## non-crystalline InGaZnO4 formed by cooling at 3 kelvin per picosecond, O atom (bonded to 2 In and 2 Zn; 3.67 Å from the defect) at an O vacancy holding one H (charge -1; as H on metal; the missing O was bonded to 3 In; nearest metals In at 1.6 Å, In at 2.1 Å, In at 2.2 Å, Ga at 2.9 Å and Ga at 3.5 Å)
LAK on r2SCAN geometries results
remark: such values missed their lab check; a learned potential made the glass; metals trap two of the electrons, and in HSE06 such forms are almost never as stable as charge +1; the sign means little, as η is near 1
nuclear quadrupole coupling constant C_Q of ¹⁷O: -1.67 MHz